Simulation summary

compound & space group & case & method & remark & change in volume per atom [%] \\
\hline
Li3NbS4 & P-43m, cubic & As substituting for S, 1 in 16 & r²SCAN & doubtful & 0.585 \\